DFT results

1. monoclinic LiCu2VS3Se (Cm): r2SCAN+SOC alloy formation enthalpy from the R3m parent compounds Cu3VS3Se and Li3VS3Se -4.363 meV/atom